DFT results

| compound | system | functional | remark | shortest C-Si bond length between adsorbate and surface [Å] |
|---|---|---|---|---|
| clean NiSi(010) with adsorbed CF3, face indexed in Pnma with b the shortest axis | adsorbed as the whole molecule, 0.89 per square nanometre | vdW-DF2 | the thin slab distorts; the surface is metastable, as it has a lower form; at best metastable, as a reacted form is lower in r2SCAN+rVV10 | 2.00 |